DFT results

compound	space group	system	method	energy of cleavage [J m⁻²]
tetragonal Hf₃Se₂	I4/mmm	ultrathin sheet, 1 layer	optB88-vdW	0.53